Calculated properties

According to LDA, the (010) surface of RbNa4I5 (C2/m) (6.9 Å film) has a CBM depth below vacuum of 2.34 eV.
At the r²SCAN+D3(BJ) level, a 2D form of TiP₂O₆F₂ (P3̄m1) (3 layers) shows a CBM depth below vacuum of 5.36 eV.
At the GGA-PBEsol level, MnTlSbI₆ (P312) shows a lowest zone-centre optic mode frequency (negative when imaginary) of 19.00 cm⁻¹.
At the HSE level, RhFe₅ (C2/m) shows a calculated bandgap energy of 0.00 eV.
According to MACE-MPA-0 (machine-learned potential), CoFe₃Mn (Cm) has a bulk elastic modulus of 152 GPa.
At the GGA-PBEsol level, Cd₃MgSeTe₃ (P3m1) shows a bulk elastic modulus of 42 GPa.
According to r²SCAN, Bi substituting for Sn in FrSnTe3 (P-1) (1 in 6) has a calculated largest gap near EF of 0.952 eV and a calculated E_LUMO − E_HOMO of 0.000 eV.
At the GGA-PBEsol level, a neutral missing iron atom (v(Fe)) (next to 3 Fe, 1 Mn and 8 Ni) in Ni₅Fe₃Mn₂ (P2/m) (30-atom cell) (remark: doubtful: the cells may be in different spin or electronic states, so their differences needn't come from the stated change) shows a N(E) within ~0.4 eV of EF of 1.005 states/eV per atom.